tetragonal Ba2MnSbO6 in I4/mmm, #139
functional: r2SCAN+U
C11: 307 GPa
C12: 77.5 GPa
C13: 84.5 GPa
C33: 157 GPa
C44: 92.6 GPa
C66: 92.3 GPa

rhombohedral BaYTe2 in R-3m, #166
functional: r2SCAN+rVV10
energy width ΔE of the hyperbolic window: 0.00 eV
avg. Im ε_inter for λ from 800 to 2500 nm: 3.6